Computed values

## InGaAl2SbAs3 (space group Cm)
r²SCAN results
density of states within about 0.4 eV of the Fermi energy: 0.395 states/eV per atom
VRH shear modulus G: 32.70 GPa
VRH-averaged elastic modulus E: 85.09 GPa
maximum phonon frequency at Γ (simulation cell): 268.7 cm^-1
Voigt-Reuss-Hill Poisson ratio ν_VRH: 0.301
isotropic aggregate VP: 4.449 km/s